Heusler Pd2ScAl, r2SCAN structure
functional: PBEsol + Boltzmann transport with a constant relaxation time
remark: the same calculation in r2SCAN missed its lab check on Hall coefficients for a constant mean free path; the lattice has imaginary phonons at 295 K in one or more functionals
ordinary Hall effect (OHE) coefficient at 295 K (weak field, negative for electrons): 0.653 ×10⁻¹⁰ m³/C

isolated TiO2(001) slab of 6 cation layers cleaved from bulk anatase (I41/amd), 2×2 cell, with 3 HF taken up on each face per 57 Å² cell
functional: r2SCAN on r2SCAN+rVV10 geometries
remark: not checked against measurements; sensitive to the arrangement of H
absolute value of the vacuum-level discontinuity across the film: 0.01 eV

amorphous HfO2 with 6.7 OH per 100 Å² of surface, reaction O-H* + Hf(MeCp)2Me2 → O-Hf(MeCp)2Me* + CH4 (Hf(MeCp)2Me2 = dimethylbis(methylcyclopentadienyl)hafnium) at a full inhibitor layer of butanethiol (bound by BuSH + OH* → C4H9S* + H2O; 3.3 per nm²), 1.19 nm² cell, gas at 10 Pa
functional: transition-state theory on r2SCAN+rVV10
remark: not checked against measurements; a surface atom is drawn up, over an unknown barrier; an unconfirmed saddle; one patch of a glass that a learned potential made; with estimated vibrations
log10 of the attempt frequency for reaction from the adsorbed state in s⁻¹ at 250 °C: 11.3
decadic logarithm of the rate coefficient in s⁻¹ for reaction out of the adsorbed state at 250 °C: -9.7

zinc blende GaN with Y on 16.7% of the cation sites, stress-free, one quasi-random Ga40Y8N48 cell
functional: r2SCAN+rVV10
remark: not checked against measurements
lattice parameter a: 4.613 angstrom